Calculated properties

compound & space group & functional & bulk modulus [GPa] \\
\hline
anti-Ruddlesden–Popper Ba$_4$As$_2$O & I4/mmm & r²SCAN & 42 \\